Computed values

Calculations on the gas-phase reaction Al(CH3CH(CH2)CH3)2(EtCp) → Al(CH3CH(CH2)CH3)(EtCp)(CH3) + CH3CHCH2 with rev-vdW-DF2//PBE0-D3(BJ) (remark: not checked against measurements) yield a ΔHr(T = 298 K) of 76.4 kJ mol⁻¹.
Calculations on the gas-phase reaction SiH3OCH3 → SiH3O + CH3 with ωB97M(2)//PBE0-D3(BJ) (remark: not checked against measurements) yield a ΔHr(T = 298 K) of 394.2 kJ mol⁻¹.
Calculations on the gas-phase reaction Mo(NtBu)2(OiPr)2 → Mo(NtBu)2(OH)(OiPr) + propene with ωB97M(2)//PBE0-D3(BJ) (remark: not checked against measurements) yield a 298 K reaction enthalpy of 76.6 kJ mol⁻¹.
With r2SCAN-D4//PBE0-D3(BJ), we obtain for the gas-phase reaction Si(NEt2)4 → Si(NHEt)(NEt2)3 + C2H4 (remark: not checked against measurements) a 298 K reaction enthalpy of 75.9 kJ mol⁻¹.